Zn substituting for one Al atom at a depth of 2.4 Å in Al(111) | BEEF-vdW on rescaled rev-vdW-DF2 geometries (remark: the same calculation in rev-vdW-DF2 missed its lab check on pure metals) | formation energy of substitutional Zn on the Al site (referenced to the elemental solids) 0.12 eV | segregation energy relative to the equivalent site 4.7 Å below the surface (negative if this site is favored) -0.02 eV
Co/Si-terminated (110) face of CoSi2 with one ruthenium atom substituted at a top-layer cobalt site | r2SCAN+rVV10 on rescaled rev-vdW-DF2 geometries (remark: the same calculation in rev-vdW-DF2 missed its lab check on pure metals) | energy to replace one cobalt atom with ruthenium, using solid ruthenium and ferromagnetic solid cobalt as reservoirs -0.28 eV | segregation energy relative to the equivalent site 3.8 Å below the surface (negative if this site is favored) -0.99 eV
single Ti_Si defect 4.1 Å beneath the Si-terminated NbSi2(10-12) surface | rev-vdW-DF2 (remark: this method missed its lab check on pure metals) | formation energy of substitutional Ti on the Si site (referenced to the elemental solids) 0.97 eV
Ru in place of one Ni atom 0.2 Å below the Al/Ni-terminated NiAl(110) surface | rev-vdW-DF2 (remark: this method missed its lab check on pure metals) | energy to replace one nickel atom with ruthenium, using solid ruthenium and ferromagnetic solid nickel as reservoirs 0.22 eV | segregation energy relative to the equivalent site 4.2 Å below the surface (negative if this site is favored) 0.20 eV